- monoclinic HfO2 [P21/c], Sn on Hf's site next to a vacancy of O, charge -1, spin 1/2, on the O site with 3 Hf at a mean 2.08 Å, about C1 symmetry, nucleus: Hf with 6 O at 2.03 to 2.19 Å, 3.4 Å from the atom with the most spin: HSE06 (remark: the isotropic part lacks core polarization) ¹⁷⁷Hf HFC principal value Aii (lowest in magnitude) 76.8 MHz, principal component of A(¹⁷⁷Hf) with the second-largest magnitude 80.1 MHz, principal component of A(¹⁷⁷Hf) with the largest absolute value 95.8 MHz